Calculated properties

ordered Mg<sub>0.25</sub>Zn<sub>0.75</sub>Se (P-43m), hydrogen-on-selenium substitution (HSe), ordered alloy, under the most favorable growth conditions for the defect, Δμ_H = -0.71 eV and Δμ_Se = -1.7 eV relative to the elemental phases by r2SCAN with HSE06 band edges (remark: not checked against measurements) => defect formation energy at the valence band maximum (q = +1) 0.51 eV, defect formation energy at the valence band maximum (q = -1) 4.82 eV, defect formation energy at the valence band maximum (q = -2) 8.32 eV, defect formation enthalpy with the Fermi energy at midgap 1.83 eV
Ge, sulfur–arsenic complex (SGe–AsGe), at the measured lattice, charge +1, atom: As with 3 Ge at 2.45 Å, part of the defect by r2SCAN ΔSCF (remark: such values missed their lab check; one k-point can split like atoms by about 0.3 eV) => As 3d core-level shift with respect to As_Ge in the +1 charge state -0.92 eV, initial-state As 3d binding-energy shift with respect to the As_Ge defect with charge +1 -1.02 eV, core-hole screening contribution to the As 3d binding-energy shift with respect to substitutional As_Ge with charge +1 0.10 eV
cleavage reaction H<sub>2</sub>O<sub>2</sub>(a) → 2 OH(a) on the CH<sub>2</sub>CHCHCH<sub>2</sub>-covered Mo(110) facet (1.8 CH<sub>2</sub>CHCHCH<sub>2</sub> per square nanometre), A = 1.12 nm² by harmonic transition-state theory on RPBE//rev-vdW-DF2 (remark: the layer has a lower arrangement that the search missed; a lower path, on which other bonds change too, may exist; no saddle, as the path falls straight to the products; may be too fast, as any rise to the separated fragments isn't counted; a reactant or product has no intact minimum) => log10 of the site-normalized backward rate constant in s⁻¹ at unit coverages, 300 °C -27.4
P substituting for Al at the coincidence interface of NiAl(110) with N-terminated wurtzite AlN(000-1), interfacial solute density of one atom per 0.93 nm², 8:11 surface cells in coincidence at 12.4°, AlN side strained by 3.7% and -2.7% by RPBE (remark: not checked against measurements; an idealized interface, with no sites tried inside the AlN) => ΔE<sub>seg</sub> for the lowest-energy segregation site, bulk NiAl substitutional reference (negative = attractive) -1.08 eV
transition state in the aqueous oxidation of the Si-H bond of SiH3-H by peracetic acid with HF, 3 further explicit waters, etchant at 1 mol/L, its parts already together, one-step oxidation; at this point: Si-O forms, H-O forms, Si-H breaks, O-O breaks and 4 H transfers by ωB97M-V/SMD//B3LYP-D4 => WBI of the Si–H bond to the leaving group 0.63, intrinsic atomic orbital (IAO) charge on the Si center 0.76 e, IAO partial charge of the leaving hydrogen atom -0.12 e, Wiberg bond index of the forming Si–O bond 0.42
o-phase Hf<sub>0.5</sub>Zr<sub>0.5</sub>O<sub>2</sub>(100) on an amorphous SiO<sub>2</sub> layer, Hf atom (bonded to 1 H at 2.02 Å and 7 O at 2.07 to 2.29 Å; bonded to the added H; 3.7 Å into the orthorhombic Hf0.5Zr0.5O2 from the interface) at interstitial H (charge -1; 4.2 Å into the orthorhombic Hf0.5Zr0.5O2 from the interface) in a stack by HSE (remark: one small model of the interface; the alloy is an ordered stand-in) => ground-state IAO charge of Hf 1.47 e
bixbyite Y<sub>2</sub>O<sub>3</sub>, hydrogen–aluminum complex (H<sub>i</sub>–Al<sub>Y</sub>), charge +2, spin 1/2, on the Y site with 6 O at a mean 2.28 Å, about C1 symmetry, nucleus: O with 4 Y at 2.23 to 2.38 Å, 2.75 Å from the atom with the most spin by r2SCAN on HSE06 geometries (remark: the sign means little, as η is near 1) => ¹⁷O NQCC -1.59 MHz
NbSi<sub>2</sub> (P6<sub>2</sub>22), molybdenum interstitial (Mo<sub>i</sub>) by r²SCAN (remark: not checked against measurements) => dissolution energy of Mo, referenced to bulk Mo 4.62 eV
interfacial Si dangling bond (O₂Si back-bonds) at the Si(001)/SiO<sub>2</sub> interface, structural model 2, 0.9 Å into the amorphous SiO2 from interface 1, total charge 0, reaction: Si-F + H2O → Si-OH + HF by HISS + transition-state theory with a kT/h prefactor (remark: one path at one site in one model; not checked against measurements) => log10(k<sub>f</sub>/s⁻¹) with zero-point energy correction at 125 °C -5.4, log10(k<sub>f</sub>/s⁻¹) with zero-point energy correction at 400 °C 2.3
bare hexagonal La2O3(0001), surface O atom (bonded to 4 La; 1.1 Å below the adsorbate-free surface's top heavy atom) beside reacted H2S (split into SH (on La) and H (on O)), coverage 0.83 per nm² by r2SCAN+rVV10 (remark: other products may be lower) => distance from O to its nearest bonded La neighbour 2.37 Å, length of the longest oxygen–lanthanum bond 2.42 Å
unmodified niobium (110), ordered monolayer of the amine C12H27N (R-NH2 → RNH2*, R = dodecyl), grafting density 4.34 molecules/nm², 1 per simulation cell by rev-vdW-DF2 (remark: not checked against measurements) => reaction energy per molecule relative to the uncoated surface and gas-phase molecules (negative = favorable) -1.84 eV, grafting energy per unit area from the vapour onto the ungrafted surface (negative = favourable) -8.0 eV/nm², substrate work function before coating 4.68 eV
ZnO, phosphorus-on-oxygen substitution (PO), total magnetization (μB): 1 for q = +2, 0 for q = +1 by HSE (remark: one charge is never the lowest (negative U); such energies were too low in their lab check) => vertical transition energy for radiative electron capture, initial charge state +2 0.53 eV, vertical optical transition energy for electron ionization at q = +1 2.27 eV, vertical optical emission energy, defect to valence band, charge +1 before capture 0.27 eV, vertical photoionisation energy for hole release from charge state +2 2.02 eV
an α-In2Se3-type monolayer of In2SSe2 (S-In-Se-In-Se from the bottom), the polar form is the one with its fourfold metal below, uniform polarization reversal at fixed lattice by r²SCAN (remark: not checked against measurements) => polarization reversal barrier out of the polar state 47.71 meV per 5-atom cell, backward polarization reversal barrier from the reversed form 41.01 meV per 5-atom cell
silicon (100) (clean p(2×2) buckled-dimer starting surface, added fluorine coverage 13.5 nm⁻²), one impact of a neutral 15 eV Ar atom, incident along the normal, aimed at a point 0.1 Å from the highest atom, which is F, on a line that passes 0.10 Å from F 1.0 Å above the top and 1.01 Å from Si 0.2 Å below the top, slab at 0 K by RPBE molecular dynamics (remark: not checked against measurements; one trajectory, not a mean) => N<sub>broken</sub>, slab bonds still broken between remaining atoms after relaxing 2, number of new slab bonds among the atoms that stay, after relaxing 2
gaseous Ti(OMe)4(NHMe2), name: (dimethylamine)tetramethoxotitanium by G0W0@ωB97X-D3(BJ)//ωB97X-D3(BJ) (remark: not checked against measurements) => binding energy of occupied level 13, counted from the highest, with levels of like energy grouped 14.7 eV, binding energy of occupied level 14, counted from the highest, with levels of like energy grouped 15.0 eV, binding energy of occupied level 15, counted from the highest, with levels of like energy grouped 15.3 eV, binding energy of occupied level 16, counted from the highest, with levels of like energy grouped 15.6 eV, binding energy of occupied level 17, counted from the highest, with levels of like energy grouped 16.1 eV, binding energy of occupied level 18, counted from the highest, with levels of like energy grouped 17.2 eV
short-circuited Pt(111)/wurtzite Al<sub>0.67</sub>Sc<sub>0.33</sub>N(0001)/Pt(111) capacitor, 8 cation planes thick, ordered alloy with zigzag chains of the rarer cation, fcc Pt strained to fit the film, abrupt single-domain model, with Hf in place of all the outermost cations at its top interface, polarized toward the top interface, planes counted from the interface that the polarization points away from by r2SCAN+rVV10 (remark: not checked against measurements) => out-of-plane polar shift between the cation and anion sublattices at cation layer 7 0.47 Å, out-of-plane polar shift between the cation and anion sublattices at cation layer 8 0.91 Å
tetragonal (P42/nmc) ZrO<sub>2</sub> co-doped with 3.12 at.% Si and 3.12 at.% Ce (cation basis), zero stress, one Zr<sub>30</sub>SiCeO<sub>64</sub> special quasirandom structure (SQS) by r2SCAN+rVV10 (remark: not checked against measurements) => shortest edge length of the pseudo-cubic unit cell 5.084 Å, pseudocubic lattice parameter b<sub>pc</sub>, with a<sub>pc</sub> ≤ b<sub>pc</sub> ≤ c<sub>pc</sub> 5.088 Å, long-axis lattice parameter of the pseudocubic cell 5.197 Å
substitutional Zn on the Mo site in amorphous Mo<sub>2</sub>C, site-averaged by PBEsol on r2SCAN geometries (remark: not checked against measurements; a learned potential made the glass) => E<sub>f</sub> of the substitutional defect relative to bulk Zn and bulk Mo 0.76 eV
4-atom Zn cluster on α-SiO<sub>2</sub>(101) (cristobalite) with a surface F density of 4.9 nm⁻², without surface reaction by rev-vdW-DF2 (remark: the same calculation in r2SCAN+rVV10 missed its lab check; the flat form may be barely stable, or a saddle; the flat form isn't level) => heaped or upright form energy, taken relative to the flat-lying form -0.33 eV
baddeleyite-type HfO<sub>2</sub>, silicon–scandium complex (SiHf–ScHf), charge 0, spin 1/2, about C1 symmetry, nucleus: Si with 5 O at 1.67 to 1.84 Å, part of the defect, 1.73 Å from the atom with the most spin by HSE (remark: a lower, rearranged state exists) => atomic spin population (Voronoi partitioning) -0.004 electrons, s-orbital spin population in the atom's PAW sphere -0.002 electrons, p contribution to the site's PAW-sphere spin magnetisation -0.004 electrons, integrated d spin density inside the atomic PAW sphere 0.001 electrons
Sc-doped wurtzite ZnO with Sc on 12.5% of cation sites and charge-compensating vacancies on 6.25% of cation sites, zero stress, single Zn<sub>39</sub>Sc<sub>6</sub>O<sub>48</sub> SQS, lowest-energy unconstrained switching path found, 48 f.u. reversed by HSE06 on r2SCAN+rVV10 geometries (remark: not checked against measurements) => ferroelectric switching energy barrier 42.6 meV per formula unit
Ga-Zn-O in the amorphous phase (Ga:Zn at. ratio 1:2), Zn atom (bonded to 4 O at 1.93 to 1.99 Å) (the lower in coupling of 2 such), quenched sample no. 6, free of defects by LAK on r2SCAN geometries (remark: such values missed their lab check; a learned potential made the glass; the sign means little, as η is near 1) => ⁶⁷Zn C_Q -13.2 MHz
interstitial In near the interface of amorphous Al2O3 on amorphous InGa3Zn2O8, 3.8 Å into the amorphous InGa3Zn2O8 from interface 1, bonded to 5 O at charge +3, Fermi level at the VBM of amorphous InGa3Zn2O8, against tetragonal In by HISS (remark: one site in one model; includes a wider rearrangement of the stack; the defect moves or rebonds away from this site; not converged with the cell's size; a hybrid's energy for a metal is a doubtful reference; not checked against measurements) => ΔH<sub>f</sub> (q = +3) -9.01 eV
gas-phase reaction between SnCl<sub>4</sub> and SiHCl yielding the insertion product Sn(SiHCl<sub>2</sub>)Cl<sub>3</sub> by ωB97M-V on a saddle from the learned potential OrbMol-v2 (remark: not checked against measurements; DFT didn't confirm this saddle) => singlet transition-state energy without ZPE relative to the free reactants -24.3 kJ/mol